r2SCAN+rVV10 predicts that Ba-doped monoclinic Hf$_{0.5}$Zr$_{0.5}$O$_2$ (P21/c) with Ba on 3.12% of cation sites and charge-compensating vacancies on 1.56% of O sites (clamped to the polar phase's (001) plane at -3% biaxial strain, in its own lowest orientation, one quasi-random Zr16Hf15BaO63 cell) (remark: not checked against measurements) has an orientationally averaged static dielectric constant, clamped cell of 17.7, an ε$_⊥$ at constant strain (long axis ∥ film normal, twofold axis in the film plane) of 15.9, a mean high-frequency relative permittivity of 4.78, a lowest principal static κ at fixed strain of 15.3, an intermediate principal static dielectric constant at constant strain of 18.6 and a largest principal low-frequency dielectric constant, clamped (fixed strain) of 19.3.
DFT (r2SCAN) predicts that tetragonal P42/nmc ZrO$_2$ with Sc substituting 6.25% of the cation sites and charge-compensating vacancies on 1.56% of the O sites (clamped to the polar phase's (001) plane at -1% biaxial strain, in its own lowest orientation, one quasi-random Zr30Sc2O63 cell) (remark: the same calculation in r2SCAN+rVV10 missed its lab check) has an orientationally averaged static dielectric constant, clamped cell of 46.3, a static permittivity normal to the film at fixed strain, with its fourfold axis in the film's plane of 61.9, a lowest principal static κ at fixed strain of 19.1, an intermediate principal static dielectric constant at constant strain of 55.6 and a largest principal low-frequency dielectric constant, clamped (fixed strain) of 64.2.
DFT (LDA) predicts that the polar Pca2₁ phase of Hf$_{0.5}$Zr$_{0.5}$O$_2$ with 6.25 cat.% Ti ((111) film at +3% biaxial strain, one quasi-random Hf15Zr15Ti2O64 cell) (remark: not checked against measurements; linear only in small fields) has an orientationally averaged static dielectric constant, clamped cell of 31.9, a κ along the surface normal of the film (static, fixed strain) of 30.8, a static dielectric constant along the long a axis at fixed strain of 24.4, an ε$_{22}$^S (static) of 35.3 and a polar-axis (c) static dielectric constant, strain-clamped of 36.1.
DFT (LDA) gives perovskite SrTiO$_3$:Hf (1 Hf_Ti per 4 f.u.) ((001) film at -1% biaxial strain, space group P1, pseudocubic axes a ≤ b, single domain at 0 K and fixed strain) (remark: the same calculation in r2SCAN+rVV10 missed its lab check; functionals give different space groups; for one orientation of the dopants; the cell is polar, so this may be a frozen ferroelectric's response; omits the quantum motion that keeps real SrTiO3 non-polar) an average static dielectric constant of 148, an out-of-plane static κ of 48.1, a static relative permittivity along the a axis of 197, a static permittivity in the b direction of 198 and a static permittivity parallel to the c axis of 48.1.
r2SCAN+rVV10 with PBEsol's Born charges and ε∞ gives the perovskite phase of SrTiO$_3$ ((110) film at +1% biaxial strain, space group Cc, pseudocubic axes a ≤ b, single domain at 0 K and fixed strain) (remark: this method missed its lab check; a very soft mode makes the permittivity uncertain normal to the film; the cell is polar, so this may be a frozen ferroelectric's response; its symmetry isn't settled; omits the quantum motion that keeps real SrTiO3 non-polar) an average static dielectric constant of 660, an out-of-plane static κ of 530, a static relative permittivity along the a axis of 930, a static permittivity in the b direction of 930 and a static permittivity parallel to the c axis of 102.
r2SCAN+rVV10 predicts that polar orthorhombic (space group No. 29) ZrO$_2$ co-substituted with Gd (6.25% of cation sites) and Si (3.12% of cation sites) plus compensating O-site vacancies (1.56% of O sites) (stress-free, one quasi-random Zr29Gd2SiO63 cell) has an orientationally averaged static dielectric constant, clamped cell of 27.5, a static dielectric constant along the long a axis at fixed strain of 21.7, an ε$_{22}$^S (static) of 28.0 and a polar-axis (c) static dielectric constant, strain-clamped of 32.8.
DFT (LDA) gives Co-doped monoclinic ZrO$_2$ (P21/c) with Co on 6.25% of cation sites and charge-compensating vacancies on 3.12% of O sites (stress-free, one quasi-random Zr30Co2O62 cell) (remark: the gap is narrow, which makes responses unsure) an orientationally averaged static dielectric constant, clamped cell of 19.1, a lowest principal static κ at fixed strain of 16.0, an intermediate principal static dielectric constant at constant strain of 20.0 and a largest principal low-frequency dielectric constant, clamped (fixed strain) of 21.3.
DFT (LDA) predicts that P21/c-phase ZrO$_2$ with an uncompensated oxygen-vacancy concentration of 1.56% of oxygen sites (clamped to the polar phase's (111) plane at 0% biaxial strain, in its own lowest orientation, Zr32O63 cell) (remark: not checked against measurements; the monoclinic phase is strongly distorted) has an orientationally averaged static dielectric constant, clamped cell of 25.8, an ε$_{zz}$(0) at fixed strain, z along the film normal, long axis ≈55° and twofold axis ≈55° from z, z within its acute angle of 23.2, a mean high-frequency relative permittivity of 5.53, a lowest principal static κ at fixed strain of 17.7, an intermediate principal static dielectric constant at constant strain of 24.1 and a largest principal low-frequency dielectric constant, clamped (fixed strain) of 35.7.
r2SCAN+rVV10 predicts that polar orthorhombic (Pca21) HfO$_2$ with Yb on 6.25% of the cation sites and compensating vacancies on 1.56% of the O sites (stress-free, one quasi-random Hf30Yb2O63 cell) has an orientationally averaged static dielectric constant, clamped cell of 20.8, a static dielectric constant along the long a axis at fixed strain of 18.5, an ε$_{22}$^S (static) of 22.1 and a polar-axis (c) static dielectric constant, strain-clamped of 21.7.
r2SCAN+rVV10 gives Al,F-codoped monoclinic ZrO$_2$ (P21/c) with Al on 3.12% of cation sites and F on 1.56% of anion sites (stress-free, one quasi-random Zr31AlO63F cell) an orientationally averaged static dielectric constant, clamped cell of 19.4, a lowest principal static κ at fixed strain of 16.0, an intermediate principal static dielectric constant at constant strain of 20.6 and a largest principal low-frequency dielectric constant, clamped (fixed strain) of 21.7.
hybrid DFT (HSE06) gives o-Hf$_{0.25}$Zr$_{0.75}$O$_2$ (Pca2₁, polar) (stress-free, one quasi-random Zr24Hf8O64 cell) an orientationally averaged static dielectric constant, clamped cell of 23.7, a static dielectric constant along the long a axis at fixed strain of 20.3, an ε$_{22}$^S (static) of 25.7 and a polar-axis (c) static dielectric constant, strain-clamped of 25.1.
DFT (LDA) gives polar orthorhombic (Pca21) ZrO2 with Y on 6.25% of the cation sites and compensating vacancies on 1.56% of the O sites ((001) film at -2% biaxial strain, one quasi-random Zr30Y2O63 cell) (remark: not checked against measurements) an orientationally averaged static dielectric constant, clamped cell of 24.4, a κ along the surface normal of the film (static, fixed strain) of 28.8, a mean high-frequency relative permittivity of 5.41, a static dielectric constant along the long a axis at fixed strain of 19.9, an ε$_{22}$^S (static) of 24.4 and a polar-axis (c) static dielectric constant, strain-clamped of 28.8.
DFT (PBEsol) gives P42/nmc-phase ZrO$_2$ with 12.5% Al and 6.25% Si cation substitution, compensated by vacancies on 3.12% of the O sites (stress-free, one quasi-random Zr26Al4Si2O62 cell) (remark: the same calculation in r2SCAN+rVV10 missed its lab check) an orientationally averaged static dielectric constant, clamped cell of 32.1, a lowest principal static κ at fixed strain of 21.2, an intermediate principal static dielectric constant at constant strain of 36.9 and a largest principal low-frequency dielectric constant, clamped (fixed strain) of 38.2.
DFT (LDA) predicts that monoclinic (P21/c) HfO2 with Yb on 12.5% of the cation sites and compensating vacancies on 3.12% of the O sites (stress-free, one quasi-random Hf28Yb4O62 cell) has an orientationally averaged static dielectric constant, clamped cell of 16.6, a lowest principal static κ at fixed strain of 14.1, an intermediate principal static dielectric constant at constant strain of 17.0 and a largest principal low-frequency dielectric constant, clamped (fixed strain) of 18.6.
DFT (r2SCAN) gives Ge-doped polar orthorhombic (Pca2_1) Hf$_{0.5}$Zr$_{0.5}$O$_2$ with Ge on 6.25% of the cation sites and uncompensated vacancies on 3.12% of the O sites (stress-free, one quasi-random Hf15Zr15Ge2O62 cell) (remark: not checked against measurements) an orientationally averaged static dielectric constant, clamped cell of 24.4, a mean high-frequency relative permittivity of 4.91, a static dielectric constant along the long a axis at fixed strain of 22.9, an ε$_{22}$^S (static) of 24.6 and a polar-axis (c) static dielectric constant, strain-clamped of 25.7.
r2SCAN+rVV10 with PBEsol's Born charges and ε∞ predicts that rocksalt MgO ((001) film at 0% biaxial strain, space group Fm-3m, pseudocubic axes a ≤ b, single domain at 0 K and fixed strain) (remark: not checked against measurements; r2SCAN+rVV10 misses the rise in permittivity seen in real (Be,Mg)O films) has an average static dielectric constant of 9.46, an out-of-plane static κ of 9.44, a static relative permittivity along the a axis of 9.46, a static permittivity in the b direction of 9.46 and a static permittivity parallel to the c axis of 9.44.
DFT (PBEsol) gives dual cation-doped m-ZrO$_2$ (P21/c) with Y on 3.12% and Sc on 3.12% of cation sites and charge-compensating vacancies on 1.56% of O sites (stress-free, one quasi-random Zr30YScO63 cell) an orientationally averaged static dielectric constant, clamped cell of 20.3, a lowest principal static κ at fixed strain of 16.9, an intermediate principal static dielectric constant at constant strain of 21.2 and a largest principal low-frequency dielectric constant, clamped (fixed strain) of 22.9.
DFT (PBEsol) predicts that perovskite-phase SrTiO$_3$ with Ti and O vacancies (1 and 2, respectively, per 8 formula units) (lowest arrangement found, stress-free, space group P1, pseudocubic axes a ≤ b ≤ c, single domain at 0 K and fixed strain) (remark: the same calculation in r2SCAN+rVV10 missed its lab check; the cell is polar, so this may be a frozen ferroelectric's response; omits the quantum motion that keeps real SrTiO3 non-polar) has an average static dielectric constant of 104, a static relative permittivity along the a axis of 131, a static permittivity in the b direction of 100 and a static permittivity parallel to the c axis of 81.4.
DFT (LDA) predicts that polar orthorhombic (Pca21) Hf$_{0.5}$Zr$_{0.5}$O$_2$ with Sc on 6.25% of the cation sites and F on 3.12% of the anion sites (stress-free, one quasi-random Hf15Zr15Sc2O62F2 cell) has an orientationally averaged static dielectric constant, clamped cell of 22.1, a static dielectric constant along the long a axis at fixed strain of 19.7, an ε$_{22}$^S (static) of 23.8 and a polar-axis (c) static dielectric constant, strain-clamped of 22.9.
hybrid DFT (HSE06) predicts that polar orthorhombic (Pca21) ZrO$_2$ with Y on 6.25% of the cation sites and compensating vacancies on 1.56% of the O sites (stress-free, one quasi-random Zr30Y2O63 cell) has an orientationally averaged static dielectric constant, clamped cell of 25.0, a mean high-frequency relative permittivity of 4.60, a static dielectric constant along the long a axis at fixed strain of 20.9, an ε$_{22}$^S (static) of 26.3 and a polar-axis (c) static dielectric constant, strain-clamped of 27.9.
r2SCAN+rVV10 predicts that P42/nmc-phase HfO$_2$ with 6.25% Gd and 3.12% Ce cation substitution, compensated by vacancies on 1.56% of the O sites (stress-free, one quasi-random Hf29Gd2CeO63 cell) (remark: this method missed its lab check; the tetragonal cell is distorted, and is tetragonal only on average; the cell is held, and may deform if free; linear only in small fields) has an orientationally averaged static dielectric constant, clamped cell of 41.9, a lowest principal static κ at fixed strain of 21.2, an intermediate principal static dielectric constant at constant strain of 42.7 and a largest principal low-frequency dielectric constant, clamped (fixed strain) of 61.8.
hybrid DFT (HSE06) gives monoclinic (P21/c) ZrO2 with La on 12.5% of the cation sites, Ge on 6.25% of the cation sites and compensating vacancies on 3.12% of the O sites (stress-free, one quasi-random Zr26La4Ge2O62 cell) (remark: the monoclinic phase is strongly distorted) an orientationally averaged static dielectric constant, clamped cell of 22.7, a lowest principal static κ at fixed strain of 18.6, an intermediate principal static dielectric constant at constant strain of 23.3 and a largest principal low-frequency dielectric constant, clamped (fixed strain) of 26.1.
r2SCAN+rVV10 gives tetragonal (P42/nmc) ZrO$_2$ doped with 6.25 at.% Si (cation basis) (stress-free, one quasi-random Zr30Si2O64 cell) (remark: this method missed its lab check) an orientationally averaged static dielectric constant, clamped cell of 41.5, a lowest principal static κ at fixed strain of 20.0, an intermediate principal static dielectric constant at constant strain of 44.4 and a largest principal low-frequency dielectric constant, clamped (fixed strain) of 60.2.
hybrid DFT (HSE06) gives Gd-doped monoclinic ZrO$_2$ (P21/c) with Gd on 12.5% of cation sites and charge-compensating vacancies on 3.12% of O sites (stress-free, one quasi-random Zr28Gd4O62 cell) an orientationally averaged static dielectric constant, clamped cell of 19.4, a lowest principal static κ at fixed strain of 16.9, an intermediate principal static dielectric constant at constant strain of 19.8 and a largest principal low-frequency dielectric constant, clamped (fixed strain) of 21.5.
DFT (LDA) gives anatase TiO2 with 1 Be for Ti and 2 F for O in 16 formula units (lowest arrangement found, stress-free, space group P1, the ideal anatase cell's axes a ≤ b, single domain at 0 K and fixed strain) (remark: the same calculation in r2SCAN+rVV10 missed its lab check; the cell is polar, so this may be a frozen ferroelectric's response) an average static dielectric constant of 40.0, a static relative permittivity along the a axis of 45.6, a static permittivity in the b direction of 49.4 and a static permittivity parallel to the c axis of 24.8.
r2SCAN+rVV10 gives Sc-doped monoclinic ZrO$_2$ (P21/c) with 6.25% of cation sites doped, charge-compensating O vacancies on 1.56% of O sites and uncompensated O vacancies on a further 1.56% (stress-free, one quasi-random Zr30Sc2O62 cell) (remark: not checked against measurements) an orientationally averaged static dielectric constant, clamped cell of 19.4, a mean high-frequency relative permittivity of 5.01, a lowest principal static κ at fixed strain of 16.3, an intermediate principal static dielectric constant at constant strain of 20.3 and a largest principal low-frequency dielectric constant, clamped (fixed strain) of 21.7.
DFT (PBEsol) gives an anatase TiO$_2$/SnO$_2$ (001) superlattice (1 and 1 cation planes in turn, stress-free, space group I-4m2, the ideal anatase cell's axes a ≤ b, single domain at 0 K and fixed strain) (remark: the same calculation in r2SCAN+rVV10 missed its lab check) an average static dielectric constant of 51.7, a static ε$_r$ normal to the layers of 13.7, a static relative permittivity along the a axis of 70.7, a static permittivity in the b direction of 70.7 and a static permittivity parallel to the c axis of 13.7.
r2SCAN+rVV10 with PBEsol's Born charges and ε∞ gives perovskite KNbO3 ((001) film at -3% biaxial strain, space group P4mm, pseudocubic axes a ≤ b, single domain at 0 K and fixed strain) (remark: this method missed its lab check; the cell is polar, so this may be a frozen ferroelectric's response) an average static dielectric constant of 69.5, an out-of-plane static κ of 11.7, a static relative permittivity along the a axis of 98.3, a static permittivity in the b direction of 98.3 and a static permittivity parallel to the c axis of 11.7.
DFT (r2SCAN) gives Mg-doped monoclinic Hf$_{0.5}$Zr$_{0.5}$O$_2$ (P21/c) with Mg on 3.12% of cation sites and charge-compensating vacancies on 1.56% of O sites (clamped to the polar phase's (001) plane at -3% biaxial strain, in its own lowest orientation, one quasi-random Zr16Hf15MgO63 cell) (remark: not checked against measurements) an orientationally averaged static dielectric constant, clamped cell of 17.4, an ε$_⊥$ at constant strain (long axis ∥ film normal, twofold axis in the film plane) of 15.2, a mean high-frequency relative permittivity of 4.68, a lowest principal static κ at fixed strain of 14.8, an intermediate principal static dielectric constant at constant strain of 18.3 and a largest principal low-frequency dielectric constant, clamped (fixed strain) of 19.3.
hybrid DFT (HSE06) predicts that Al-Ta co-doped m-HfO$_2$ (P21/c), 3.12 cat% Al and 3.12 cat% Ta (stress-free, one quasi-random Hf30AlTaO64 cell) has an orientationally averaged static dielectric constant, clamped cell of 17.5, a lowest principal static κ at fixed strain of 14.7, an intermediate principal static dielectric constant at constant strain of 18.0 and a largest principal low-frequency dielectric constant, clamped (fixed strain) of 19.6.
DFT (LDA) gives polar orthorhombic (Pca21) ZrO$_2$ with Lu on 6.25% of the cation sites and compensating vacancies on 1.56% of the O sites ((111) film at +2% biaxial strain, one quasi-random Zr30Lu2O63 cell) (remark: not checked against measurements) an orientationally averaged static dielectric constant, clamped cell of 28.2, a κ along the surface normal of the film (static, fixed strain) of 27.7, a mean high-frequency relative permittivity of 5.40, a static dielectric constant along the long a axis at fixed strain of 22.4, an ε$_{22}$^S (static) of 29.2 and a polar-axis (c) static dielectric constant, strain-clamped of 33.1.
r2SCAN+rVV10 predicts that Cr-doped monoclinic HfO$_2$ (P21/c) with Cr on 18.8% of cation sites and charge-compensating vacancies on 4.69% of O sites (stress-free, one quasi-random Hf26Cr6O61 cell) has an orientationally averaged static dielectric constant, clamped cell of 16.7, a lowest principal static κ at fixed strain of 14.4, an intermediate principal static dielectric constant at constant strain of 17.5 and a largest principal low-frequency dielectric constant, clamped (fixed strain) of 18.3.